DFT results

CdI2-type magnesium iodide (10-10), I-terminated, with Mg beneath
functional: r2SCAN+rVV10
tensile surface stress averaged over directions: 0.3 N/m

Sc2V4O9 (space group P2/c), (001) surface, ending in V over 3 O and Sc
functional: r2SCAN+U
tensile surface stress averaged over directions: -1.6 N/m